Computed values

Formula	Symmetry	Functional	Formation energy [eV per atom]
SrAl4S7	C2/c	r2SCAN meta-GGA	-1.50
K₃Bi₃Te₂SSe₃	Cm	optB88-vdW	-0.81
Ti₂AgNiAl₂	P6̄m2	DFT (PBEsol)	-0.33
PtSn₃S₈	R3̄m	BLYP	-0.33
PdIn₂	I4/mcm	r2SCAN meta-GGA	-0.44
Ba₂Cd₃AgGe₄	C222	PET-MAD-S 1.6 (machine-learned potential)	-0.43
WCo₂Al₃	P4/mmm	r2SCAN meta-GGA	-0.33
Ta₂W₇	P3̄m1	DFT (PBEsol)	-0.09